AlCTa2 (#194), migration of the Sb interstitial; r2SCAN; magnetic moment of Sb in the lowest-energy state: 0 Bohr magnetons; ground-state relaxation volume: 16.9 Å^3; closest Sb-Ta contact in the lowest-energy structure: 2.84 angstrom; closest Sb-Al contact in the lowest-energy structure: 3.15 angstrom